Crystal & Functional & Result \\
\hline
P-3m1 HfSe2(0001) on P-3m1 HfS2(0001) & r2SCAN+rVV10 & ideal work of separation (W$_{sep}$) 0.330 J m-2; closest atomic contact across the interface 3.67 Å; interface dipole potential 0.0267 eV \\
Pt(110) [Fm$\bar{3}$m] deposited on Hf$_{5}$Al$_{3}$N(10$\bar{1}$0) [P6$_{3}$/mcm] & r2SCAN+rVV10 & ideal work of separation (W$_{sep}$) 5.44 J m-2; closest atomic contact across the interface 2.41 Å; work function of Pt minus that of Hf$_{5}$Al$_{3}$N 0.708 eV \\
Mg(0001) [P6$_{3}$/mmc] deposited on YSi$_{2}$(10$\bar{1}$1) [P6/mmm] & r2SCAN+rVV10 & ideal work of separation (W$_{sep}$) 1.33 J m-2; closest atomic contact across the interface 2.68 Å; work function of Mg minus that of YSi$_{2}$ -0.311 eV \\
P63/mmc K3Sb(0001) on Fm-3m LiI(100) & r2SCAN+rVV10 & ideal work of separation (W$_{sep}$) 0.162 J m-2; closest atomic contact across the interface 3.51 Å; interface dipole potential -0.0149 eV \\